First-principles data

We ran HSE on B on Si's site with added H near the interface of SiO2 on Si(001) (model 3) (1.8 Å into the Si from interface 1) (remark: one site in one model; the passivant doesn't stay bonded at the defect; its depth differs with its charge) and found that its net spin moment (charge state 0) is 0.00 μB.
When near-interfacial N_i defect in a SiO₂/Si₃N₄ stack (distance to interface 1 = 1.2 Å, in a-SiO₂, CN(N) = 1 at q = +3, CN(Si) = 3 at q = -3) is calculated with HSE (remark: one site in one model; the defect moves or rebonds away from this site), the net spin moment (charge state -3) is 0.00 μB, the length of the N atom's shortest bond, to Si (charge state -3) is 1.668 Å and the intrinsic atomic orbital (IAO) charge of the N atom (charge state -3) is -1.17 e.